Computed values

1. MgSn2Se3 (space group P-3m1): r²SCAN (remark: doubtful: the gap is so narrow that the bands may be crossed or inverted) calculated band gap 0.11 eV
2. VNb2Mn3 (space group P4/mmm): LDA (VWN) calculated band gap 0.00 eV
3. Cu2La2Sn (space group Immm): HISS+SOC calculated band gap 0.00 eV
4. B19 IrW, under biaxial strain of -0.8% in the (001) plane: HSE calculated band gap 0.00 eV
5. Al2B2La (space group P-3m1): r²SCAN+D3(BJ) calculated band gap 0.00 eV
6. Ba2AgSbO6 (space group I4/m): HSE calculated band gap 2.06 eV
7. Fe4Si3Ti (space group P4/mmm): HSE calculated band gap 1.13 eV
8. Pd3Ag (space group Pm-3m), -1.5% biaxial strain in the (001) plane: MN12-SX calculated band gap 0.00 eV
9. BaCa2F6 (space group Immm), on the lattice of BaPb2F6: DD-r²SCANH calculated band gap 11.53 eV
10. Zn3CdSeS2Te (space group Cm): r²SCAN calculated band gap 1.25 eV
11. Ni2CuSn (space group I4/mmm), +2% biaxial strain in the (001) plane, other dimensions held: HSE (remark: doubtful: it relaxed to a cell whose proportions differ from the given one's by over 8%) calculated band gap 0.00 eV
12. Heusler Co2MnSb, under 3 GPa: HSE calculated band gap 0.00 eV
13. AsIn3N2 (space group P3m1): HSE calculated band gap 0.00 eV
14. As2BaHfO8 (space group P-3): r²SCAN calculated band gap 4.93 eV
15. AuGeP2 (space group I-42d): HSE calculated band gap 0.00 eV
16. 1T-HfS2, under 6 GPa: B3LYP calculated band gap 1.80 eV [expt.: HfS2 (P-3m1) at ambient pressure: band gap 1.96 eV]